Within rev-vdW-DF2, the (101) surface of TiTa2Ru5Al2 (space group P4/mmm) (12.1 Å film) is found to have a DOS near E_F (about ±0.2 eV) of 0.552 states/eV per atom.
Within HSE06, the (11-20) surface of InGa3N2As2 (space group R3m) (3.6 Å film) is found to have an electron affinity χ of 3.44 eV.
A neutral Sn antisite on the Hf site (SnHf) (next to 5 Se and 1 Te) in Hf2SnSe5Te (space group Cm) (27-atom cell, from the pure elements) was studied in r2SCAN+D3(BJ), where its formation energy equals 3.45 eV.
WSSe (space group Pnnm) was studied in rev-vdW-DF2, where its mean atomic volume equals 19.3 Å3/atom.